* Sc4Ag4Al3In (Imm2): PET-OMat-S (machine-learned potential) formation energy -0.37 eV per atom
* Co4P4SeS3 (R3), biaxially strained by -1.2% in the (10-10) plane: MACE-MPA-0+D3(BJ) (machine-learned potential) volume 13.2 Å³ per atom